First-principles data

Hf2Nb2Zn(101) [I4/mmm, #139], 9.8 Å thick film / r2SCAN / avg. NN distance rNN: 2.786 Å / z_max − z_min of the slab's atomic positions: 8.664 Å / shortest interatomic distance d_min: 2.684 Å
CsNa2TaS4 [I-42m, #121], lead replacing sodium (PbNa), site fraction 1/8 / r2SCAN / net μ_spin per cell: 1 Bohr magnetons / maximum local spin moment: 0.303 Bohr magnetons
hexagonal Be3N2(10-10), 7.4 Å thick film / r2SCAN / electron affinity: 1.91 eV
ordered Sn0.5Ge0.5 [P63/mmc, #194] / MACE-MPA-0 (machine-learned potential) / E_form: 0.03 eV/atom